First-principles data

a free-standing (-111) film of 6 cation layers cut from monoclinic (P21/c) HfO2, bare, doped with 1 Si for Hf per 44 Å² cell, dopants in the second cation layer
functional: LDA on r2SCAN+rVV10 geometries
remark: not checked against measurements
reaction energy for Si doping from alpha-cristobalite, expelling monoclinic-phase HfO₂: 1.676 eV per Si
change in the vacuum level difference across the slab relative to the undoped slab (surface closer to the dopants minus surface farther away): -0.10 eV